Computed values

| crystal | system | functional | remark | solute segregation energy, referenced to a substitutional site in bulk WSi2 (negative values favour segregation) [eV] |
|---|---|---|---|---|
| substitutional P on Si sites at the (114)[1-10] symmetric tilt grain boundary of C11b-WSi2 | Si-site substitution, d = 0.2 Å from the GB plane, GB area per solute 0.82 nm² | r2SCAN meta-GGA | not checked against measurements | -0.48 |